{"formula": "KLiPtBr6", "sg": "P312", "xc": "r2SCAN+rVV10", "average QTAIM atomic volume of K [Å^3]": 22.3, "average QTAIM atomic volume of Li [Å^3]": 3.7, "average QTAIM atomic volume of Pt [Å^3]": 16.1, "average QTAIM atomic volume of Br [Å^3]": 37.3}
{"formula": "BaSrPt2As2", "sg": "P-3m1", "xc": "r2SCAN+rVV10", "average QTAIM atomic volume of Ba [Å^3]": 25.9, "average QTAIM atomic volume of Sr [Å^3]": 18.4, "average QTAIM atomic volume of Pt [Å^3]": 27.2, "average QTAIM atomic volume of As [Å^3]": 24.0}
{"formula": "C16H12Br2N4O2", "sg": "P-1", "xc": "r2SCAN+rVV10", "average QTAIM atomic volume of C [Å^3]": 10.1, "average QTAIM atomic volume of H [Å^3]": 5.4, "average QTAIM atomic volume of O [Å^3]": 16.8, "average QTAIM atomic volume of N [Å^3]": 14.7, "average QTAIM atomic volume of Br [Å^3]": 34.4}
{"formula": "Ca10AlTi8TaSi10O50", "sg": "P-1", "xc": "r²SCAN", "average QTAIM atomic volume of Ca [Å^3]": 11.9, "average QTAIM atomic volume of Al [Å^3]": 3.2, "average QTAIM atomic volume of Ti [Å^3]": 6.7, "average QTAIM atomic volume of Ta [Å^3]": 8.8, "average QTAIM atomic volume of Si [Å^3]": 2.8, "average QTAIM atomic volume of O [Å^3]": 14.1}
{"formula": "Mg3Ag6Zn", "sg": "P21/m", "xc": "r²SCAN", "average QTAIM atomic volume of Mg [Å^3]": 6.2, "average QTAIM atomic volume of Ag [Å^3]": 23.4, "average QTAIM atomic volume of Zn [Å^3]": 14.4}
{"formula": "Ag6In2Al", "sg": "C2/c", "xc": "r²SCAN", "average QTAIM atomic volume of Ag [Å^3]": 19.3, "average QTAIM atomic volume of In [Å^3]": 19.4, "average QTAIM atomic volume of Al [Å^3]": 11.4}
{"formula": "Be2TeSe", "sg": "P-4m2", "xc": "r²SCAN", "average QTAIM atomic volume of Be [Å^3]": 2.7, "average QTAIM atomic volume of Te [Å^3]": 40.0, "average QTAIM atomic volume of Se [Å^3]": 34.1}
{"formula": "ZrFeZn2", "sg": "Cmcm", "xc": "r²SCAN", "average QTAIM atomic volume of Zr [Å^3]": 15.4, "average QTAIM atomic volume of Fe [Å^3]": 15.8, "average QTAIM atomic volume of Zn [Å^3]": 15.9}
{"formula": "La6Mg5Zn", "sg": "Cmmm", "xc": "r²SCAN", "average QTAIM atomic volume of La [Å^3]": 31.7, "average QTAIM atomic volume of Mg [Å^3]": 29.0, "average QTAIM atomic volume of Zn [Å^3]": 31.7}
{"formula": "TiIrAu", "sg": "Cmcm", "xc": "r²SCAN", "average QTAIM atomic volume of Ti [Å^3]": 9.3, "average QTAIM atomic volume of Ir [Å^3]": 19.7, "average QTAIM atomic volume of Au [Å^3]": 18.3}
{"formula": "CsAuS", "sg": "Cmcm", "xc": "r2SCAN+rVV10", "average QTAIM atomic volume of Cs [Å^3]": 35.7, "average QTAIM atomic volume of Au [Å^3]": 31.1, "average QTAIM atomic volume of S [Å^3]": 29.9}
{"formula": "NbNi6Ge", "sg": "P-6m2", "xc": "r²SCAN", "average QTAIM atomic volume of Nb [Å^3]": 12.2, "average QTAIM atomic volume of Ni [Å^3]": 11.2, "average QTAIM atomic volume of Ge [Å^3]": 12.9}
{"formula": "magnesium cobalt diphosphate (MgCoP2O7)", "sg": "C2", "xc": "r2SCAN+U", "average QTAIM atomic volume of Mg [Å^3]": 4.8, "average QTAIM atomic volume of Co [Å^3]": 10.1, "average QTAIM atomic volume of P [Å^3]": 2.6, "average QTAIM atomic volume of O [Å^3]": 14.0}
{"formula": "CaMg4In5", "sg": "P4/mmm", "xc": "r²SCAN", "average QTAIM atomic volume of Ca [Å^3]": 15.7, "average QTAIM atomic volume of Mg [Å^3]": 8.1, "average QTAIM atomic volume of In [Å^3]": 38.3}
{"formula": "LiNpCl5", "sg": "C2/c", "xc": "r2SCAN+U", "average QTAIM atomic volume of Li [Å^3]": 3.8, "average QTAIM atomic volume of Np [Å^3]": 18.6, "average QTAIM atomic volume of Cl [Å^3]": 35.6}
{"formula": "LaCr(PO4)2", "sg": "P-3", "xc": "r2SCAN+U", "average QTAIM atomic volume of La [Å^3]": 18.1, "average QTAIM atomic volume of Cr [Å^3]": 7.6, "average QTAIM atomic volume of P [Å^3]": 2.7, "average QTAIM atomic volume of O [Å^3]": 14.0}